Simulation summary

Compound  Case  Functional  Remark  Isotropic ⁷⁵As hyperfine coupling a [MHz]  Axial ⁷⁵As hyperfine coupling b (A∥ = a + 2b) [MHz]
cubic gallium arsenide  palladium-for-gallium substitution (Pd_Ga), charge -1, spin 1, about C3v symmetry, nucleus: As with 4 Ga at 2.45 to 2.47 Å, 6.18 Å from the atom with the most spin, mean of 6 alike  DD-PBE0 on HSE06 geometries  the ground state is unsure; sensitive to the k-mesh; the isotropic part lacks core polarization  19.4  6.37